Computed values

| crystal | system | functional | remark | result |
|---|---|---|---|---|
| a free-standing (-111) film of 5 cation layers cut from monoclinic (P21/c) ZrO2 | with 1 × (O added as a peroxide) on each face per 44 Å² cell | LDA on r2SCAN+rVV10 geometries | not checked against measurements | surface formation energy (mean of both faces, relative to the crystal and free O2 at 0 K) 1.20 J/m^2; excess energy over the bulk monoclinic (P21/c) polymorph and free O2 molecules at 0 K 333.3 meV per cation; reaction energy per O added to the bare film as a peroxide from O2 (negative if favourable) -0.250 eV; unsigned vacuum potential jump ΔV_vac between opposite faces 0.00 eV |
| amorphous In-Ga-Zn oxide (In:Ga:Zn = 4:2:3) | O atom (neighbours Zn at 1.94 Å (which has 4 O), Zn at 2.00 Å (5 O), Zn at 2.01 Å (5 O), In at 2.13 Å (5 O); 3.88 Å from the defect) at interstitial H (charge -1; as H on metal; nearest metals In at 1.7 Å, In at 2.1 Å, Zn at 2.9 Å, Ga at 3.0 Å and In at 3.1 Å) | LAK ΔSCF on r2SCAN geometries | not checked against measurements; a learned potential made the glass; usually not the lowest form at this charge; without the cell's charged background, about 0.2 eV higher per unit of positive charge | O 1s core-level shift (CLS) from the mean O binding energy in the pristine film -0.75 eV |
| bare Ru(0001) | ordered monolayer of the thiol C11H24OS (R-SH → RS* + ½ H2, R = 11-hydroxyundecyl), 3.97 molecules per nm², 1 per cell | rev-vdW-DF2 | this kind of calculation missed its lab check; such tilts were far too large | chain tilt angle from the surface normal 47 degrees |
| a single Rh adatom at a close-packed step of Mo(110) | - | RPBE | the same calculation in r2SCAN+rVV10 missed its lab check on barriers | terrace migration energy for hopping, upper terrace 0.662 eV; activation energy for adatom hopping along the foot of the step 0.444 eV; hopping barrier for interlayer transport down the step, measured from the upper-edge site 0.988 eV; Ehrlich-Schwoebel (ES) barrier, hopping mechanism, as descent saddle minus terrace saddle 0.566 eV; step-descent barrier by exchange, from the upper step edge 0.989 eV; E_ES (exchange), descent saddle relative to terrace saddle 0.566 eV |